Computed values

CuNb2Sb3 in P-4m2 by PET-OMAD-S (machine-learned potential) -> bulk modulus 126 GPa
Ag2Ba3Pd2 in Immm by PET-OMat-S (machine-learned potential) -> formation energy -0.40 eV per atom
As2Li3Lu in P-3m1 by HSE12 -> volume 16.8 Å³ per atom
C4O2Se4 in P2_1/c by MACE-MPA-0+D3(BJ) (machine-learned potential) (remark: doubtful: it relaxed to a cell whose proportions differ from the given one's by over 8%) -> volume 19.6 Å³ per atom
Au2LaSi2 in P4/nmm by GGA-PBEsol -> formation energy -0.71 eV per atom
Pb7Se3Te4 in R-3m, +1.6% [0001] uniaxial strain, lateral dimensions fixed by r²SCAN -> electron effective mass 0.15 electron masses
AsC2Mn4Sn in P-6m2 by HSE (remark: not the ground state) -> density of states within about 0.2 eV of the Fermi level 0.387 states/eV per atom, spin polarisation near the Fermi level 16.65 %, largest spin moment on one atom 3.945 μB
Ga3InP4 in P3m1, -3% (10-10) biaxial strain, out-of-plane dimension fixed by HSE -> calculated band gap 1.59 eV
2H-TaS2 in P63/mmc, +2.4% uniaxial strain along [1-100] by HSEsol+SOC -> calculated band gap 0.00 eV
HfTaNbWC4 in Cm, -0.5% uniaxial strain along [001] by r²SCAN -> lattice constant a 10.51 Å, lattice constant b 3.168 Å, lattice constant c 5.458 Å, density 12.69 g/cm³, mean distance to the nearest neighbour 2.207 Å, shortest distance from Ta to its first shell of neighbours 2.207 Å
silver thioaluminate in Amm2, lattice parameters set to AgAlSe2 values by HSE (remark: doubtful: a control may not isolate what it is meant to, or may not be quite as described) -> calculated band gap 1.51 eV; vs observed: unstrained AgAlS2 (chalcopyrite, I-42d): band gap 3.13 eV
NiPd2Sn in P4/mmm by GGA-PBEsol -> density of states within about 0.2 eV of the Fermi level 0.467 states/eV per atom, mean Fermi velocity 1.756 10⁵ m/s
Pd5Ti3 in P4/mmm, at p = 20 GPa by vdW-DF3-opt1 -> volume 13.9 Å³ per atom
AuInNi2 in P4/mmm, (100) plane strained biaxially by +0.75% by r²SCAN -> density of states within about 0.2 eV of the Fermi level 0.305 states/eV per atom, mean Fermi velocity 3.954 10⁵ m/s, energy relative to the unstrained cell 0.953 meV/atom, mean in-plane stress, positive in tension 1.589 GPa
Ti3ZnIn2 in P4/mmm by GGA-PBEsol -> calculated band gap 0.00 eV
IrCoCu2Al6 in P-3m1, P-3m1 order with 33% unlike pairs by MACE-MPA-0 (machine-learned potential) -> formation energy -0.49 eV per atom